a shorted capacitor of wurtzite Al0.67Sc0.33N (0001) between W(110) electrodes, 8 cation planes thick, ordered alloy with zigzag chains of the rarer cation, bcc W strained to fit the film, abrupt single-domain model, at the interface that the polarization points toward; r2SCAN+rVV10 (remark: not checked against measurements); areal density of contacts from the film's Sc to the electrode's W: 18.1 per nm²; shortest length of contacts from the film's Sc to the electrode's W: 2.80 Å; mean length of contacts from the film's Sc to the electrode's W: 3.52 Å